First-principles data

Calculations on a surface Al atom (bonded to 2 F and 3 O; 1.6 Å below the adsorbate-free surface's top heavy atom; one of 2 alike) beside reacted BCl3 (split into BCl2 (on O) and Cl (on Al)) on amorphous Al2O3 surface with F at an areal density of 7.2 atoms/nm² (coverage 0.90 per nm²) with HSE06 ΔSCF on r²SCAN+rVV10 geometries (remark: its lab check passed, but had no case like this; one small patch, and a learned potential made the glass; the surface is metastable, as it has a lower form; other products may be lower) yield a core-level Al 2p3/2 binding-energy shift (relative to the substrate's own line) of 0.78 eV. Calculations on a surface Al atom (bonded to 6 Ru and 2 Al, and to O of the adsorbate; level with the adsorbate-free surface's top heavy atom) beside reacted SOCl2 (split into OS (on Al and Ru) and 2 × Cl (on Al and Ru)) on bare RuAl(110) (coverage 1.00 per nm²) with RPBE ΔSCF on r²SCAN+rVV10 geometries (remark: its lab check passed, but had no case like this; other products may be lower) yield a core-level Al 2p3/2 binding-energy shift (relative to the substrate's own line) of 0.63 eV. With r²SCAN ΔSCF on r²SCAN+rVV10 geometries, we obtain for a surface Al atom (bonded to 6 Ni and 4 Al, and to S of the adsorbate; level with the adsorbate-free surface's top heavy atom; one of 2 alike) beside reacted COS (split into CO (on Ni) and S (on Al and Ni)) on clean NiAl(110) (coverage 1.08 per nm²) (remark: its lab check passed, but had no case like this; other products may be lower) a core-level Al 2p3/2 binding-energy shift (relative to the substrate's own line) of 0.37 eV, an initial-state part of the Al 2p3/2 shift (relative to the substrate's own line) of 0.53 eV and a final-state (screening) part of the Al 2p3/2 shift (relative to the substrate's own line) of -0.16 eV. With HSE06 ΔSCF on r²SCAN+rVV10 geometries, we obtain for a surface Al atom (bonded to 3 N, and to F of the adsorbate; 0.1 Å above the adsorbate-free surface's top heavy atom; Al-N 1.84 to 1.91 Å, Al-adsorbate F 1.71 Å; one of 2 alike) beside reacted WF6 (split into F4W (on Al and N) and 2 × F (on Al)) on clean AlN(10-10) (coverage 1.08 per nm²) (remark: its lab check passed, but had no case like this; other products may be lower) a core-level Al 2p3/2 binding-energy shift (relative to the substrate's own line) of 1.01 eV.